[r2SCAN+rVV10] polar orthorhombic (Pca21) Hf0.5Zr0.5O2 with Ba on 3.12% of the cation sites and compensating vacancies on 1.56% of the O sites, (001) film at +1% biaxial strain, one quasi-random Zr16Hf15BaO63 cell (remark: not checked against measurements): mean strain-clamped static permittivity, electronic plus ionic = 24.5, static dielectric constant perpendicular to the film plane at constant strain = 25.8, average high-frequency dielectric constant ε∞ = 4.87, static relative permittivity εr along the long axis a at constant strain = 21.4, clamped static relative permittivity along b = 26.2, static dielectric constant along the polar c axis at fixed strain = 25.8